Relaxed structures from a DFT study of interstitial H near the interface of Hf0.5Zr0.5O2/SiO2 on Si(001)

They can include metastable forms and reference structures, such as a clean host or a free molecule. Learned potentials proposed many of the starting structures, and made any amorphous part.

A periodic cell (H5Hf17O130Si122Zr16, charge -1), relaxed in r2SCAN:
290
Lattice="10.8885 0 0 0 10.8885 0 1.0861 -0.355 38.0228" pbc="T T T"
O 2.859 2.729 0.167
O 8.318 8.116 0.22
Si 4.038 3.855 0.294
Si 9.468 9.266 0.264
Si 1.595 1.73 0.42
Si 2.008 7.039 0.374
Si 4.107 9.384 0.42
Si 7.208 6.964 0.501
Si 7.516 1.796 0.566
Si 9.187 3.577 0.606
Si 0.245 8.139 1.541
Si 2.829 0.048 1.615
Si 8.487 0.018 1.715
Si 5.678 2.776 1.655
Si 3.029 5.459 1.727
Si 5.634 8.188 1.744
Si 8.312 5.378 1.804
Si 0.102 2.759 1.857
Si 4.272 1.373 2.978
Si 9.787 6.79 3.001
Si 1.529 9.524 2.997
Si 7.034 9.569 3.046
Si 1.56 4.153 3.074
Si 4.341 6.801 3.132
Si 9.781 1.291 3.197
Si 6.927 4.097 3.163
Si 5.626 0.019 4.385
Si 2.925 2.731 4.378
Si 8.345 2.699 4.445
Si 0.211 5.483 4.445
Si 2.908 8.184 4.388
Si 8.4 8.16 4.37
Si 5.641 5.46 4.536
Si 0.254 10.828 4.492
Si 1.6 1.363 5.789
Si 6.974 1.355 5.786
Si 4.245 4.075 5.804
Si 9.727 4.084 5.779
Si 1.563 6.84 5.785
Si 7.052 6.83 5.806
Si 4.279 9.536 5.766
Si 9.73 9.492 5.796
Si 8.355 -0.012 7.116
Si 0.204 2.717 7.135
Si 5.627 2.721 7.141
Si 2.901 5.464 7.137
Si 5.652 8.18 7.14
Si 2.941 0.008 7.162
Si 8.382 5.44 7.167
Si 11.085 8.151 7.166
Si 4.301 1.371 8.525
Si 9.704 1.353 8.482
Si 1.549 4.107 8.492
Si 6.987 4.073 8.504
Si 4.284 6.798 8.498
Si 9.732 6.8 8.539
Si 1.558 9.519 8.505
Si 7.018 9.536 8.504
Si 11.041 -0.031 9.836
Si 2.939 2.776 9.839
Si 5.682 0.015 9.864
Si 8.332 2.697 9.862
Si 5.634 5.433 9.871
Si 11.08 5.43 9.885
Si 2.935 8.165 9.863
Si 8.351 8.163 9.882
Si 1.542 1.378 11.077
Si 9.666 4.079 11.207
Si 1.565 6.8 11.222
Si 6.977 6.8 11.234
Si 4.344 9.525 11.192
Si 7.003 1.348 11.293
Si 4.299 4.089 11.282
Si 9.685 9.524 11.271
Si 2.96 0.082 12.387
Si 11.04 2.652 12.445
Si 8.318 5.445 12.6
Si 2.938 5.49 12.614
Si 5.662 8.17 12.631
Si 11.085 8.153 12.578
Si 8.301 -0.052 12.7
Si 5.655 2.713 12.676
Si 1.51 4.019 13.744
Si 1.653 9.601 13.706
Si 4.249 1.294 13.945
Si 9.745 1.325 13.927
Si 9.713 6.806 13.952
Si 4.229 6.904 14.036
Si 6.985 4.102 14.059
Si 6.975 9.469 14.163
Si 0.516 0.159 15.117
Si 2.591 2.48 15.106
Si 10.915 5.171 15.098
Si 8.697 2.946 15.236
Si 3.241 8.752 15.195
Si 5.06 10.377 15.248
Si 5.807 5.755 15.325
Si 8.21 7.838 15.476
O 1.528 1.344 15.623
O 9.821 4.068 15.688
O 7.027 6.752 15.748
H 0.822 5.804 16.17
O 3.039 3.276 16.442
O 11.092 10.15 16.449
H 5.331 -0.083 16.649
O 8.163 2.176 16.571
O 2.417 8.599 16.629
O 5.05 5.437 16.727
O 8.848 8.094 16.966
Si 1.201 9.325 17.456
O 6.485 3.635 17.852
Si 2.571 3.382 17.998
O 9.975 5.907 17.963
Si 7.83 2.754 18.06
O 1.049 3.997 18.059
Si 5.293 4.692 18.143
Si 9.734 7.494 18.207
O 11.181 8.217 18.189
O 9.216 3.482 18.528
O 1.865 10.315 18.523
O 2.633 1.918 18.648
O 3.814 4.222 18.646
Si 10.488 4.514 18.652
O 7.347 1.606 19.058
O 5.923 5.64 19.289
Si 1.905 0.74 19.47
O 8.984 7.75 19.637
O 11.3 1.297 19.785
O 6.573 10.143 20.021
O 10.757 4.818 20.202
Si 7.477 0.587 20.303
O 9.069 0.236 20.354
Si 6.415 5.301 20.804
O 2.567 0.374 20.869
Si 10.294 1.045 21.012
O 7.869 4.651 21.032
Si 9.248 8.061 21.225
H 4.61 1.624 21.332
Hf 6.016 8.897 21.422
O 5.356 4.259 21.469
O 6.423 6.772 21.5
O 10.487 8.972 21.473
O 3.321 5.835 21.682
O 7.203 1.207 21.754
O 9.987 2.457 21.824
Zr 9.748 4.518 21.828
O 4.163 8.304 21.873
O 2.886 3.244 22.147
O 9.382 6.667 22.106
O 7.933 8.678 22.061
Si 3.95 4.438 22.204
O 1.585 7.713 22.203
O 10.899 0.301 22.323
Si 3.068 7.247 22.409
Hf 3.316 1.115 22.527
O 5.36 10.39 22.663
Zr 0.757 9.307 23.106
O 11.335 4.82 23.153
O 2.639 10.021 23.345
Zr 7.631 6.722 23.37
Hf 6.609 0.931 23.622
O 1.626 1.871 23.624
O 4.951 2.033 23.768
Hf 10.5 1.6 23.918
O 3.886 4.662 23.865
O 6.508 5.09 23.859
O 8.901 4.935 23.958
O 8.457 2.065 24.052
Hf 1.912 3.821 24.149
O 3.388 7.266 24.087
O 5.907 7.693 24.054
Zr 4.425 9.308 24.23
Zr 10.494 6.078 24.748
O 11.521 7.903 24.705
O 10.709 -0.177 24.791
O 8.772 7.524 24.838
O 6.336 10.198 24.934
Hf 5.069 5.994 25.007
Zr 7.566 3.676 25.068
O 3.809 0.297 25.248
O 11.051 3.103 25.277
O 1.435 5.518 25.475
O 6.662 1.716 25.66
Zr 4.588 2.248 25.825
O 2.735 3.045 25.919
O 5.637 4.086 25.98
Hf 2.177 7.348 26.057
O 3.756 8.754 26.153
O 6.74 6.336 26.362
O 9.836 6.042 26.644
O 3.797 6.054 26.558
O 8.695 9.787 26.598
Zr 6.894 -0.198 26.817
Hf 8.35 7.625 26.835
Hf 10.596 10.496 26.822
O 1.527 0.824 26.971
O 8.046 3.791 26.987
O 1.307 9.152 26.954
Zr 3.087 10.485 27.025
O 9.99 1.517 27.13
Hf 0.964 2.762 27.157
O 4.789 0.908 27.477
O 6.576 8.835 27.647
Zr 6.526 4.959 27.925
O 1.892 6.871 28.102
O 9.989 7.941 28.13
O 7.357 1.152 28.292
O 10.448 3.958 28.266
O 2.287 3.758 28.384
Hf 8.927 2.549 28.47
O 4.939 3.664 28.479
Zr 3.375 5.487 28.538
O 8.061 6.193 28.602
Hf 9.995 5.891 28.807
O 5.228 6.426 28.92
O 10.645 10.361 28.938
O 2.81 9.685 29.014
Zr 0.846 8.537 29.065
Zr 5.652 1.898 29.266
O 0.923 1.889 29.475
O 7.319 3.492 29.486
Hf 5.811 8.344 29.461
O 5.457 10.47 29.759
O 3.764 1.506 29.986
O 11.094 6.943 30.222
Hf 2.382 2.962 30.274
O 9.273 1.903 30.375
O 2.932 5.103 30.451
O 7.405 8.184 30.478
Hf 3.663 10.37 30.626
Zr 10.904 0.504 30.675
O 9.562 4.685 30.819
O 4.467 8.473 31.009
O 0.899 9.375 31.001
O 5.859 2.536 31.346
Zr 7.936 3.263 31.486
O 2 0.861 31.707
O 1.07 3.697 31.73
Si 10.595 4.514 32.035
Si 7.725 8.423 32.039
O 3.507 3.372 32.173
O 7.108 4.979 32.173
Hf 11.173 7.869 32.223
O 2.412 7.231 32.35
O 9.185 7.87 32.327
O 9.898 0.136 32.411
O 7.479 9.979 32.387
Zr 2.526 5.19 32.539
Si 4.848 2.615 32.615
O 11.236 5.821 32.725
O 7.804 1.73 32.751
O 3.256 9.849 32.811
O 6.526 7.625 32.889
Si 8.414 0.268 33.02
O 4.299 1.133 33.025
Hf 4.084 7.962 33.039
Si 2.785 0.485 33.093
O 4.756 5.962 33.056
O 9.788 3.602 33.157
Si 6.401 5.969 33.197
O 5.449 3.346 33.951
O 11.223 8.721 34.03
O 1.954 0.783 34.415
O 2.447 5.216 34.517
O 8.246 0.068 34.646
O 7.204 5.845 34.617
Si 10 3.446 34.807
O 3.434 7.634 34.919
O 11.522 2.89 35.169
O 8.81 2.515 35.353
O 3.495 2.56 35.444
O 9.657 4.915 35.382
O 9.279 7.47 35.355
Si 1.969 1.965 35.53
Si 5.121 2.822 35.468
Si 2.462 6.473 35.53
Si 10.777 8.144 35.453
Si 7.817 1.258 35.645
O 6.207 1.599 35.632
Si 8.507 6.063 35.566
O 11.845 6.996 35.854
O 5.443 3.826 36.721
O 10.813 9.235 36.698
O 1.87 1.276 37.001
O 2.89 5.888 36.996
O 8.163 0.792 37.15
O 7.885 5.991 37.072
H 5.843 9.6 37.233
H 10.766 3.653 37.306
O 4.108 7.895 37.978

A periodic cell (H5Hf17O130Si122Zr16, charge +1), relaxed in r2SCAN:
290
Lattice="10.8885 0 0 0 10.8885 0 1.0861 -0.355 38.0228" pbc="T T T"
O 2.853 2.736 0.114
O 8.321 8.116 0.174
Si 4.029 3.864 0.28
Si 9.46 9.276 0.259
Si 1.595 1.736 0.408
Si 2.009 7.059 0.383
Si 4.107 9.393 0.403
Si 7.209 6.974 0.496
Si 7.514 1.807 0.561
Si 9.188 3.587 0.588
Si 0.246 8.162 1.537
Si 2.835 0.06 1.601
Si 5.678 2.793 1.641
Si 8.489 0.031 1.708
Si 3.036 5.473 1.719
Si 5.639 8.205 1.731
Si 0.108 2.777 1.84
Si 8.323 5.393 1.79
Si 4.278 1.39 2.965
Si 9.793 6.807 2.992
Si 1.538 9.546 2.991
Si 7.039 9.584 3.038
Si 6.935 4.115 3.148
Si 1.565 4.169 3.064
Si 4.353 6.817 3.123
Si 9.792 1.308 3.184
Si 5.638 0.043 4.374
Si 8.358 2.721 4.43
Si 2.938 2.753 4.368
Si 0.225 5.506 4.434
Si 2.922 8.205 4.378
Si 8.412 8.182 4.361
Si 0.267 -0.034 4.485
Si 5.659 5.482 4.526
Si 1.617 1.39 5.782
Si 6.991 1.381 5.773
Si 4.262 4.098 5.793
Si 9.742 4.109 5.766
Si 1.579 6.864 5.776
Si 7.069 6.854 5.798
Si 9.744 9.516 5.787
Si 4.294 9.561 5.755
Si 8.373 0.019 7.105
Si 0.225 2.75 7.123
Si 5.649 2.749 7.132
Si 2.923 5.492 7.126
Si 5.673 8.211 7.129
Si 2.963 0.038 7.154
Si 8.406 5.47 7.157
Si 0.217 8.181 7.156
Si 4.327 1.4 8.519
Si 9.729 1.384 8.468
Si 1.575 4.137 8.483
Si 7.012 4.104 8.492
Si 4.305 6.832 8.485
Si 9.757 6.83 8.532
Si 1.581 9.55 8.495
Si 7.038 9.571 8.495
Si 11.07 0.007 9.825
Si 8.364 2.731 9.847
Si 2.968 2.809 9.83
Si 5.705 0.046 9.866
Si 5.661 5.471 9.854
Si 11.117 5.468 9.879
Si 2.963 8.203 9.854
Si 8.381 8.208 9.868
Si 1.578 1.406 11.073
Si 9.706 4.109 11.19
Si 1.6 6.845 11.22
Si 6.999 6.851 11.209
Si 4.363 9.56 11.2
Si 7.041 1.383 11.28
Si 4.328 4.133 11.266
Si 9.72 9.566 11.262
Si 2.979 0.112 12.408
Si 11.086 2.687 12.437
Si 8.361 5.505 12.549
Si 5.689 2.755 12.646
Si 2.984 5.542 12.611
Si 5.691 8.205 12.634
Si 11.125 8.207 12.576
Si 8.345 -0.009 12.695
Si 1.554 4.071 13.727
Si 1.68 9.634 13.759
Si 4.296 1.342 13.934
Si 9.804 1.355 13.927
Si 9.742 6.853 13.925
Si 7.031 4.168 13.986
Si 4.27 6.943 14.065
Si 7.011 9.514 14.152
Si 2.644 2.538 15.081
Si 8.745 3.034 15.138
Si 10.954 5.228 15.064
Si 0.57 0.215 15.177
Si 3.294 8.803 15.233
Si 5.108 10.43 15.244
Si 5.881 5.784 15.309
Si 8.245 7.881 15.452
O 1.583 1.417 15.628
O 9.857 4.132 15.68
O 7.076 6.791 15.794
H 0.844 5.864 16.153
O 3.086 3.311 16.448
O 8.133 2.287 16.463
H 5.384 -0.026 16.647
O 11.217 10.294 16.594
O 5.17 5.36 16.721
O 2.511 8.691 16.712
O 8.919 8.166 16.941
Si 1.306 9.403 17.552
Si 7.881 2.765 17.971
Si 2.578 3.414 17.975
O 6.445 3.504 18.048
O 1.063 4.04 18.05
O 10.018 5.978 17.987
Si 5.307 4.654 18.149
Si 9.79 7.573 18.178
O 11.234 8.295 18.247
O 9.223 3.535 18.482
Si 10.501 4.557 18.607
O 2.595 1.964 18.67
O 3.812 4.246 18.663
O 1.988 10.292 18.73
O 7.62 1.458 18.878
O 5.934 5.61 19.308
Si 2.011 0.781 19.58
O 9 7.818 19.616
O 11.343 1.194 19.91
O 6.609 10.156 20.012
Si 7.494 0.596 20.194
O 10.732 4.786 20.191
O 8.985 0.3 20.732
Si 6.38 5.224 20.815
O 2.849 0.641 20.956
Si 10.353 1.05 21.148
O 7.799 4.496 21.099
Si 9.209 8.046 21.209
H 6.823 2.457 21.347
Hf 6.005 8.812 21.319
O 6.817 1.489 21.463
O 5.283 4.171 21.455
O 6.38 6.695 21.515
O 10.389 9 21.581
O 3.297 5.813 21.67
Zr 9.767 4.528 21.824
O 10.038 2.462 21.949
O 4.159 8.298 21.946
O 7.869 8.622 22.04
O 9.322 6.629 22.052
O 2.832 3.2 22.219
Si 3.889 4.409 22.224
O 1.571 7.741 22.16
O 11.028 0.322 22.424
Si 3.031 7.222 22.399
O 5.52 10.292 22.604
Hf 3.135 1.123 22.86
O 11.316 4.845 23.179
Zr 0.697 9.258 23.154
Zr 7.603 6.69 23.369
O 2.601 10.023 23.363
O 4.917 1.984 23.558
Hf 6.525 0.884 23.679
O 1.564 1.866 23.805
O 6.46 5.071 23.809
O 3.834 4.663 23.872
Hf 10.417 1.587 24.03
O 8.332 1.969 23.956
O 8.86 4.891 23.957
O 3.339 7.233 24.073
O 5.884 7.658 24.083
Hf 1.866 3.865 24.232
Zr 4.441 9.237 24.154
O 11.475 7.835 24.695
O 10.602 -0.226 24.809
Zr 10.423 6.019 24.816
O 8.744 7.466 24.849
Zr 7.486 3.654 25.018
Hf 5.029 5.975 25.007
O 6.224 10.173 24.961
O 3.734 0.44 25.183
O 10.965 3.134 25.315
O 1.401 5.496 25.528
O 6.53 1.693 25.615
O 5.59 4.086 25.892
O 2.698 3.053 25.962
Hf 2.14 7.345 26.041
Zr 4.558 2.282 26.106
O 3.699 8.778 26.052
O 6.712 6.257 26.342
O 3.767 6.065 26.562
O 8.607 9.714 26.608
O 9.788 5.994 26.691
O 1.448 0.802 26.93
O 7.985 3.721 26.927
Hf 8.293 7.56 26.865
O 1.228 9.119 26.92
Hf 10.494 10.453 26.854
Zr 6.775 10.574 26.876
Zr 2.997 10.46 26.962
O 9.919 1.489 27.085
Hf 0.913 2.734 27.219
O 4.777 0.669 27.489
O 6.493 8.722 27.658
Zr 6.466 4.854 27.89
O 4.982 3.265 28.144
O 1.858 6.895 28.095
O 9.903 7.899 28.172
O 7.344 1.052 28.267
O 10.383 3.923 28.276
O 2.277 3.74 28.395
Hf 8.865 2.502 28.46
Zr 3.25 5.515 28.552
O 7.974 6.119 28.592
Hf 9.912 5.845 28.875
O 5.179 6.266 28.917
O 10.578 10.342 28.938
O 2.749 9.676 28.95
Zr 11.665 8.516 29.075
Zr 5.656 1.716 29.332
O 0.898 1.866 29.421
O 7.251 3.434 29.458
Hf 5.75 8.217 29.49
O 5.438 10.399 29.796
O 3.727 1.446 29.954
O 11.084 6.899 30.21
O 9.245 1.891 30.349
Hf 2.353 2.916 30.299
O 2.956 5.034 30.451
O 7.351 8.107 30.481
Hf 3.592 10.307 30.599
Zr 10.867 0.491 30.684
O 9.513 4.686 30.803
O 4.364 8.389 30.946
O 11.757 9.352 30.986
O 5.795 2.53 31.323
Zr 7.885 3.253 31.496
O 1.961 0.848 31.677
O 1.016 3.681 31.691
Si 10.547 4.497 32.026
Si 7.693 8.378 32.041
O 3.443 3.313 32.192
O 7.054 4.963 32.151
O 2.375 7.187 32.346
O 9.159 7.827 32.294
Hf 11.151 7.845 32.253
O 9.856 0.124 32.388
O 7.459 9.939 32.356
Si 4.806 2.578 32.623
Zr 2.488 5.152 32.575
O 7.746 1.687 32.689
O 11.198 5.793 32.721
O 3.203 9.815 32.75
O 6.477 7.599 32.883
Si 8.368 0.238 33.011
O 4.278 1.078 32.983
Si 2.755 0.458 33.073
O 9.729 3.577 33.122
O 4.713 5.933 33.054
Hf 4.04 7.928 33.057
Si 6.36 5.939 33.206
O 5.428 3.315 33.933
O 11.184 8.718 34.018
O 1.928 0.757 34.389
O 2.416 5.204 34.524
O 8.197 0.054 34.624
O 7.18 5.818 34.603
Si 9.965 3.423 34.793
O 3.388 7.619 34.899
O 11.492 2.862 35.112
O 8.763 2.494 35.301
O 9.63 4.901 35.341
O 9.246 7.46 35.314
O 3.467 2.546 35.389
Si 1.943 1.944 35.515
Si 5.093 2.806 35.47
Si 10.735 8.144 35.456
Si 7.782 1.239 35.649
O 6.173 1.575 35.616
Si 8.485 6.05 35.564
Si 2.42 6.463 35.551
O 11.8 6.982 35.819
O 5.425 3.83 36.69
O 10.797 9.24 36.677
O 1.857 1.269 36.981
O 2.862 5.9 37.002
O 8.158 0.79 37.139
O 7.876 5.986 37.063
H 5.838 9.607 37.211
H 10.753 3.647 37.275
O 4.111 7.9 37.945

A periodic cell (H5Hf17O130Si122Zr16, net moment 1 μB), relaxed in r2SCAN:
290
Lattice="10.8885 0 0 0 10.8885 0 1.0861 -0.355 38.0228" pbc="T T T"
O 2.862 2.74 0.143
O 8.327 8.122 0.202
Si 4.039 3.869 0.287
Si 9.469 9.279 0.265
Si 1.601 1.741 0.416
Si 2.015 7.058 0.38
Si 4.116 9.396 0.414
Si 7.213 6.977 0.501
Si 7.521 1.809 0.568
Si 9.195 3.589 0.6
Si 0.254 8.16 1.541
Si 2.84 0.062 1.609
Si 5.685 2.795 1.65
Si 8.496 0.032 1.715
Si 3.04 5.474 1.725
Si 5.645 8.205 1.742
Si 8.325 5.393 1.798
Si 0.113 2.776 1.852
Si 4.284 1.389 2.972
Si 9.799 6.806 2.997
Si 1.544 9.542 2.997
Si 7.046 9.584 3.045
Si 1.573 4.168 3.071
Si 4.356 6.816 3.13
Si 9.797 1.306 3.194
Si 6.94 4.114 3.158
Si 5.642 0.039 4.381
Si 2.943 2.749 4.375
Si 8.362 2.717 4.44
Si 0.228 5.502 4.441
Si 2.926 8.202 4.385
Si 8.418 8.178 4.367
Si 0.272 -0.04 4.492
Si 5.661 5.479 4.534
Si 1.621 1.383 5.788
Si 6.994 1.375 5.781
Si 4.266 4.092 5.801
Si 9.747 4.103 5.774
Si 7.073 6.848 5.804
Si 1.583 6.858 5.782
Si 9.749 9.51 5.794
Si 4.299 9.555 5.762
Si 8.376 0.01 7.112
Si 0.228 2.741 7.131
Si 5.652 2.742 7.139
Si 2.925 5.484 7.133
Si 5.676 8.204 7.136
Si 2.966 0.03 7.16
Si 8.408 5.462 7.164
Si 0.22 8.172 7.164
Si 4.329 1.392 8.525
Si 9.732 1.373 8.475
Si 1.576 4.127 8.492
Si 7.016 4.094 8.5
Si 4.309 6.821 8.491
Si 9.76 6.819 8.539
Si 1.585 9.54 8.501
Si 7.042 9.56 8.503
Si 11.072 -0.007 9.83
Si 2.97 2.798 9.837
Si 5.708 0.037 9.87
Si 8.366 2.719 9.855
Si 5.663 5.459 9.861
Si 11.114 5.454 9.888
Si 2.965 8.19 9.859
Si 8.383 8.192 9.876
Si 1.579 1.394 11.076
Si 9.704 4.094 11.203
Si 1.601 6.829 11.224
Si 7.004 6.832 11.22
Si 4.368 9.546 11.2
Si 7.042 1.371 11.289
Si 4.332 4.118 11.274
Si 9.722 9.55 11.267
Si 2.981 0.097 12.405
Si 11.087 2.67 12.445
Si 2.983 5.525 12.614
Si 8.353 5.479 12.571
Si 5.695 8.192 12.634
Si 11.125 8.187 12.58
Si 8.345 -0.026 12.697
Si 5.691 2.742 12.659
Si 1.559 4.049 13.735
Si 1.683 9.619 13.75
Si 4.296 1.322 13.934
Si 9.801 1.336 13.93
Si 9.745 6.829 13.931
Si 7.021 4.146 14.024
Si 4.27 6.932 14.057
Si 7.018 9.494 14.156
Si 2.647 2.514 15.092
Si 10.959 5.205 15.072
Si 0.567 0.19 15.171
Si 8.744 2.999 15.166
Si 3.299 8.792 15.225
Si 5.114 10.414 15.243
Si 5.859 5.779 15.331
Si 8.251 7.858 15.459
O 1.579 1.393 15.621
O 9.864 4.102 15.673
O 7.073 6.775 15.783
H 0.864 5.844 16.144
O 8.163 2.242 16.496
O 3.101 3.275 16.455
H 5.387 -0.04 16.644
O 11.207 10.251 16.57
O 5.114 5.42 16.739
O 2.519 8.68 16.694
O 8.93 8.131 16.938
Si 1.301 9.371 17.54
O 6.485 3.597 17.949
O 10.03 5.921 17.923
Si 7.874 2.774 17.988
Si 2.587 3.384 17.987
O 1.074 4.014 18.032
Si 5.307 4.69 18.159
Si 9.809 7.51 18.164
O 11.255 8.23 18.2
O 9.238 3.499 18.503
Si 10.516 4.529 18.611
O 2.571 1.934 18.673
O 3.831 4.208 18.666
O 1.957 10.277 18.707
O 7.488 1.523 18.923
O 5.921 5.63 19.324
Si 1.96 0.754 19.58
O 9.05 7.71 19.603
O 11.291 1.156 19.898
O 10.762 4.8 20.176
O 6.514 10.27 20.16
Si 7.398 0.715 20.287
O 8.903 0.407 20.758
Si 6.396 5.33 20.842
O 2.784 0.613 20.952
O 7.855 4.684 21.119
Si 10.316 1.064 21.16
Si 9.31 8.015 21.182
H 6.349 2.533 21.373
O 10.502 9.006 21.416
O 6.735 1.646 21.521
O 5.364 4.181 21.48
O 6.338 6.776 21.559
Hf 6.051 9.018 21.589
O 3.393 5.832 21.721
Zr 9.808 4.549 21.836
O 10.087 2.495 21.945
O 7.99 8.556 22.006
O 9.492 6.656 22.122
O 4.171 8.362 22.09
O 2.941 3.174 22.215
O 1.593 7.688 22.222
Si 3.96 4.411 22.267
O 10.932 0.292 22.435
Si 3.075 7.232 22.463
O 5.035 10.611 22.677
Hf 3.218 1.045 22.833
Zr 11.545 9.227 23.143
O 11.369 4.83 23.179
Zr 7.647 6.701 23.325
O 2.477 10.02 23.412
Hf 6.553 0.854 23.673
O 4.931 2.081 23.744
O 1.593 1.843 23.764
O 3.867 4.66 23.914
O 8.894 4.884 23.947
O 6.495 5.092 23.85
Hf 10.443 1.571 24.034
O 8.371 1.975 23.956
O 3.357 7.229 24.147
O 5.92 7.71 24.064
Hf 1.893 3.83 24.223
Zr 4.361 9.275 24.224
O 11.481 7.833 24.733
Zr 10.456 6.019 24.806
O 8.749 7.469 24.847
O 10.617 10.654 24.833
O 6.196 10.17 24.948
Zr 7.52 3.643 25.027
Hf 5.077 6.013 25.026
O 3.7 0.379 25.167
O 10.994 3.127 25.315
O 1.417 5.481 25.54
O 6.617 1.661 25.642
Zr 4.563 2.264 25.873
O 5.625 4.076 25.946
O 2.706 3.035 25.979
Hf 2.152 7.328 26.084
O 3.694 8.79 26.135
O 6.71 6.315 26.375
O 3.799 6.065 26.577
O 8.608 9.753 26.6
O 9.8 6.008 26.685
Hf 8.31 7.595 26.85
Zr 6.798 -0.252 26.857
O 1.439 0.809 26.949
O 8.008 3.753 26.941
Hf 10.511 10.45 26.864
O 1.25 9.133 26.956
Zr 3.004 10.5 27.005
O 9.92 1.491 27.102
Hf 0.916 2.748 27.216
O 4.742 0.842 27.447
O 6.511 8.779 27.65
Zr 6.494 4.918 27.917
O 1.895 6.88 28.128
O 9.946 7.932 28.139
O 7.305 1.112 28.283
O 10.385 3.933 28.283
O 4.91 3.573 28.386
O 2.237 3.762 28.411
Hf 8.872 2.518 28.461
Zr 3.342 5.473 28.554
O 8.014 6.17 28.609
Hf 9.943 5.869 28.847
O 5.213 6.361 28.939
O 2.752 9.714 28.986
O 10.587 10.349 28.958
Zr 11.697 8.524 29.079
Zr 5.615 1.862 29.282
O 0.896 1.874 29.448
O 7.278 3.473 29.467
Hf 5.774 8.294 29.479
O 5.42 10.446 29.745
O 3.729 1.491 29.972
O 11.07 6.928 30.223
Hf 2.346 2.945 30.299
O 9.241 1.898 30.361
O 2.943 5.069 30.464
O 7.378 8.173 30.479
Hf 3.621 10.351 30.613
Zr 10.872 0.499 30.687
O 9.527 4.691 30.818
O 4.406 8.448 30.98
O 11.765 9.368 31.002
O 5.816 2.543 31.33
Zr 7.901 3.261 31.49
O 1.969 0.865 31.697
O 1.029 3.697 31.72
Si 10.558 4.515 32.04
Si 7.701 8.414 32.042
O 3.462 3.344 32.194
O 7.073 4.974 32.165
Hf 11.152 7.865 32.245
O 2.385 7.214 32.349
O 9.162 7.862 32.32
O 9.863 0.138 32.407
O 7.453 9.97 32.382
Si 4.819 2.602 32.619
Zr 2.498 5.177 32.562
O 7.762 1.719 32.727
O 11.207 5.816 32.731
O 3.217 9.838 32.784
O 6.492 7.619 32.881
Si 8.378 0.263 33.023
O 4.284 1.107 32.998
Hf 4.053 7.953 33.048
Si 2.762 0.479 33.085
O 9.749 3.596 33.147
O 4.728 5.954 33.06
Si 6.375 5.962 33.202
O 5.435 3.332 33.942
O 11.202 8.728 34.03
O 1.938 0.78 34.407
O 2.426 5.218 34.526
O 8.215 0.071 34.643
O 7.189 5.844 34.61
Si 9.977 3.442 34.806
O 3.405 7.637 34.91
O 11.503 2.884 35.146
O 8.783 2.513 35.338
O 9.261 7.475 35.34
O 3.478 2.563 35.42
O 9.639 4.916 35.368
Si 1.954 1.964 35.526
Si 5.104 2.823 35.471
Si 2.439 6.477 35.544
Si 10.755 8.153 35.46
O 6.186 1.595 35.634
Si 8.492 6.066 35.567
Si 7.795 1.257 35.656
O 11.82 6.997 35.845
O 5.434 3.84 36.706
O 10.806 9.248 36.691
O 1.866 1.282 36.996
O 2.879 5.904 37.002
O 7.878 5.999 37.071
O 8.159 0.797 37.152
H 5.851 9.61 37.225
H 10.769 3.657 37.294
O 4.12 7.905 37.964
